DFT results

Formula & System & Method & Remark & Result \\
\hline
cobalt–palladium neutral-atom pair in isolation & lowest-energy electronic solution found, classical scattering integral over the repulsive part of the pair potential, Co impact on Pd at rest, energy as E$_{lab}$ & scalar-relativistic r2SCAN & not checked against measurements & S$_n$ at 155 eV 277 eV Å²; S$_n$ at 466 eV 527 eV Å²; S$_n$ at 1554 eV 988 eV Å²; S$_n$ at 4661 eV 1620 eV Å² \\
added fluorine atom in amorphous Ta$_2$N & mean of per-cell values, equilibrium occupation probability of 0.5 for the minimum-energy site, ideal gaseous F$_2$ & PBEsol on rescaled r2SCAN geometries & not checked against measurements; a cell of the glass isn't fully settled; a most stable site has a host atom moved to another place, and a lower one may have been missed; a learned potential made the glass & log10 of the gas pressure in bar at 25 °C -112.5; log10 of the gas pressure in bar at 100 °C -88.1; log10 of the gas pressure in bar at 400 °C -45.2 \\